First-principles data

At the optPBE-vdW level, the point defect Cu_i^{0} in CuMnTe2 (space group P-4m2) (32-site supercell) shows a density of states within about 0.4 eV of the Fermi level of 0.403 states/eV per atom, a spin polarisation near the Fermi level of 75.32 %, a net spin moment of the cell of 33 μB and a largest spin moment on one atom of 3.934 μB.